DFT results

crystal, case, theory, remark, result
clean (111) surface of Al, "reaction Si2H6 → SiH3* + SiH3* (dissociative adsorption), 1.10 nm² supercell", r2SCAN+rVV10, -, TS bond length of the Si–Si bond that is cleaved 2.56 Å; lower bound on the magnitude of the imaginary frequency at the transition state 425 cm-1
"freestanding (0001)-oriented film of wurtzite AlN (P63mc, 7 cation layers thick)", "2 × 2, OH⁻ and H⁺ adsorbed on the positive and negative faces respectively, 3 of each per cell, 1 Lu for Al per 33 Å² cell in the outermost cation layer on the negative side", r2SCAN on r2SCAN+rVV10 geometries, the same calculation in r2SCAN+rVV10 missed its lab check, "Lu dopant segregation energy referenced to the mid-film position, negative for favorable segregation 0.116 eV per Lu"